formula  symmetry  functional  shortest bond length from K to its first coordination sphere [Å]  longest K bond length in the first coordination shell [Å]
K3AsP2  C2/c  PBEsol  3.234  3.636
KC2N2I  C2/m  r2SCAN  2.846  2.908